Simulation summary

Crystal	Symmetry	Method	Remark	Excess enthalpy over a mechanical mixture of P4mm Ba₂Ag₂SeTeF₂ and P4mm Ca₂Ag₂SeTeF₂ [meV atom⁻¹]
BaCaAg₂SeTeF₂	Imm2, no. 44	HSE12	doubtful: it includes the strain energy of another functional's geometry	11.69